With DFT-r2SCAN, we obtain for MnNi₅Al₄ in #123 an absorption cross section per unit volume of a small sphere in water from 400 to 700 nm of 22 μm²/μm³ and an absorption cross section per unit volume of a small sphere in water from 700 to 1350 nm of 7.2 μm²/μm³.
With DFT-r2SCAN, we obtain for CaY₂Al₆ in #191 an absorption cross section per unit volume of a small sphere in water from 400 to 700 nm of 13 μm²/μm³ and an absorption cross section per unit volume of a small sphere in water from 700 to 1350 nm of 6.1 μm²/μm³.
Calculations on AsP in #166 with r2SCAN+rVV10 yield an absorption cross section per unit volume of a small sphere in water from 400 to 700 nm of 7.4 μm²/μm³ and an absorption cross section per unit volume of a small sphere in water from 700 to 1350 nm of 3.0 μm²/μm³.
Calculations on CaNi₄Zn in #187 with DFT-r2SCAN yield an absorption cross section per unit volume of a small sphere in water from 400 to 700 nm of 20 μm²/μm³ and an absorption cross section per unit volume of a small sphere in water from 700 to 1350 nm of 4.3 μm²/μm³.